Simulation summary

Crystal  Method  Remark  Result
Pt(111) on Zr-terminated SrZrO3(101) (orthorhombic perovskite type)  r²SCAN+rVV10  this method failed a lab check: a work of adhesion's change between two substrates  W_sep 1.45 J/m2; work of adhesion (capped at twice the metal surface energy) 1.45 J/m2; Young–Dupré contact angle 108 °
amorphous SiO2/HfO2 with an oxide layer of 75% Ag and 25% Ac  r²SCAN  a learned potential made the glass  Vth change -0.914 V; added stack thickness Δt 2.23 Å; formation energy E_f per cation (crystalline oxide reference) -0.160 eV
Ag2O(110)/CuAlSe2(110) interface  r²SCAN+rVV10  -  W_sep 1.39 J/m2; shortest interatomic distance across the interface 1.71 Å; interface dipole potential step ΔV -0.0584 eV
Im-3m Na(100) on P4/mmm BaNb7O9(001)  r²SCAN+rVV10  -  W_sep 1.29 J/m2; shortest interatomic distance across the interface 2.45 Å; Φ(Na) − Φ(BaNb7O9) -0.352 eV
monolayer WSe2 on Ti(10-10)  r²SCAN+rVV10 with HSE06 band edges  the sheet didn't stay whole; this method failed a lab check: a barrier's change between two contacts, against spectra  n-type Schottky barrier height 0.873 eV; p-type Schottky barrier height 0.876 eV
TlBiTe2(0001)/MoSe2(0001) interface  r²SCAN+rVV10  -  W_sep 0.256 J/m2; shortest interatomic distance across the interface 3.29 Å; interface dipole potential step ΔV -0.387 eV
TiN(100)/Zn3P2(001) interface  r²SCAN+rVV10  -  shortest interatomic distance across the interface 2.00 Å; interface dipole potential step ΔV -0.209 eV
Gd2Ti2O7(110)/ZnAl2S4(110) heterojunction  r²SCAN+rVV10 with HSE06 band edges  4f levels left out  valence band offset (Gd2Ti2O7 relative to ZnAl2S4) -1.44 eV; conduction band offset (Gd2Ti2O7 relative to ZnAl2S4) -0.362 eV
zinc silicate-IV  r²SCAN  -  bulk modulus K 121 GPa
InN(11-20)/MgBe2N2(10-11) heterojunction  r²SCAN+rVV10 with HSE06 band edges  -  valence band offset (InN relative to MgBe2N2) -0.613 eV; conduction band offset (InN relative to MgBe2N2) -5.36 eV
interface of In0.8125Al0.1875Sb with InSb grown on In0.875Ga0.125Sb(001)  HSE06 + spin-orbit coupling  -  conduction band offset (InSb relative to In0.8125Al0.1875Sb) -0.192 eV; valence band offset (In0.8125Al0.1875Sb relative to InSb) -0.101 eV; calculated bandgap of In0.8125Al0.1875Sb 0.396 eV; calculated bandgap of InSb 0.103 eV
SmRh(111)/Ta2O5(100) interface  r²SCAN+rVV10  this method failed a lab check: work of separation  W_sep 1.53 J/m2
P63/mmc Sr(10-11) on Ibam SiSe2(010)  r²SCAN+rVV10  this method failed a lab check: work of separation  W_sep 2.14 J/m2
Im-3m W(110) on P63/mmc Ti2InN(0001)  r²SCAN+rVV10  -  W_sep 5.43 J/m2; shortest interatomic distance across the interface 2.58 Å; Φ(W) − Φ(Ti2InN) 0.216 eV
cubic La2O3(110)/orthorhombic CaSnO3(001) heterojunction  r²SCAN+rVV10 with HSE06 band edges  -  valence band offset (La2O3 relative to CaSnO3) 0.468 eV; conduction band offset (La2O3 relative to CaSnO3) 1.17 eV
Pt2Si(112)/rhombohedral MoS2(0001) interface  r²SCAN+rVV10  this method failed a lab check: work of separation  W_sep 0.652 J/m2